Computed values

Formula  Symmetry  System  Theory  Bulk modulus K [GPa]
hexagonal vanadium germanide (VGe2)  P6222  -  PET-OMAD-S (machine-learned potential)  143
hexagonal hafnium titanium cobalt antimonide (Hf3Ti3CoSb2)  P-62m  -  SG4  134
hexagonal V-Rh compound VRh7  P-6m2  constrained to the VCo7 lattice  r²SCAN  750
Al4NP2As  P3m1  -  GFN1-xTB (tight binding)  71
NaCl-type NpP  -  -  PBEsol  104
tetragonal Ru-Mo-Ni compound Ru3Mo3Ni2  P4mm  constrained to the W3Mo3Ni2 lattice  r²SCAN  195
LiAlS2  R3m  -  PBEsol  64
tetragonal Fr-Mn-Bi compound FrMnBi  P4/nmm  -  PBEsol  14